Simulation summary

At the r²SCAN level, Mo2FeB (Cmcm) shows a ΔH_f of -0.04 eV/atom. According to r²SCAN, La2O2Te (I4/mmm) has a ΔH_f of -3.31 eV/atom. According to r²SCAN, Al2MgO4 (R3m) has a ΔH_f of -3.21 eV/atom. As measured, Al2MgO4 (spinel, Fd-3m) has a formation enthalpy of -549.5 kcal/mol (298.15 K, activity-corrected Al-Mg melt equilibrium). At the DFT-LDA level, SbBO3 (Pna2_1) shows a ΔH_f of -2.06 eV/atom. At the r²SCAN level, SnInBa (Imm2) shows a ΔH_f of -0.67 eV/atom. At the HSE level, TaTlS3 (P6_3mc) shows a ΔH_f of -0.84 eV/atom. According to r2SCAN+rVV10, InTlP2 (P-42_1m) has a ΔH_f of -0.11 eV/atom. At the r²SCAN level, Fe2Na4O5 (P-1) shows a ΔH_f of -1.65 eV/atom. At the r²SCAN level, CrTi3O8 (Cmmm) shows a ΔH_f of -2.99 eV/atom. At the r²SCAN level, Mg3TeS2 (Pnma) shows a ΔH_f of -1.42 eV/atom. According to r2SCAN+rVV10, K2Cd3Te4 (P42/nnm) has a ΔH_f of -0.77 eV/atom. At the r²SCAN level, Ni9H (I4/mmm) shows a ΔH_f of 0.01 eV/atom. At the r²SCAN level, RbCdP7 (P321) shows a ΔH_f of -0.25 eV/atom. At the r²SCAN level, CoLa9 (P-3m1) shows a ΔH_f of -0.02 eV/atom. At the r²SCAN level, Pt3Si (I4/mcm) shows a ΔH_f of -0.49 eV/atom. In the lab, Pt3Si (phase not stated) shows a formation enthalpy of -211 kJ/mol (298 K). At the r2SCAN+rVV10 level, RbAlSiO4 (P63) shows a ΔH_f of -3.06 eV/atom. At the r²SCAN level, Pt7Ir2Hf3 (P4/mmm) shows a ΔH_f of -1.08 eV/atom. At the r²SCAN level, FeMn2Ca3Ge3 (Pmmn) shows a ΔH_f of -0.52 eV/atom. According to r²SCAN, Au2CsAs (I4_1/amd) has a ΔH_f of -0.39 eV/atom. According to r2SCAN+rVV10, TlS (P6_3/mmc) has a ΔH_f of -0.27 eV/atom. Experiment gives TlS (I4/mcm) a formation enthalpy of -52.72 kJ/mol (298 K). According to r²SCAN, BiBa2TlTe4 (C2/m) has a ΔH_f of -1.16 eV/atom. According to r²SCAN, RhZr2Hf (I-42m) has a ΔH_f of -0.44 eV/atom. At the r²SCAN level, SnNa2SiO5 (P4/nmm) shows a ΔH_f of -2.29 eV/atom. At the GGA-PBE level, GaPdMn (P6_3/mmc) shows a ΔH_f of -0.32 eV/atom.